rev-vdW-DF2 gives solid Os(C9H5F3N3)2(CO)2 (C9H5F3N3 has SMILES FC(F)(F)c1cc(-c2ccccn2)[n-]n1) (molecular crystal, space group P2/c, 4 formula units per primitive cell, an ordered model of a disordered crystal) an average Os-C bond distance of 1.889 Å, an average Os-N bond distance of 2.109 Å, a shortest intermolecular nitrogen–hydrogen contact distance of 2.25 Å, a shortest intermolecular oxygen–hydrogen contact distance of 2.23 Å, a shortest intermolecular oxygen–nitrogen contact distance of 2.88 Å and a shortest intermolecular osmium–fluorine contact distance of 4.20 Å.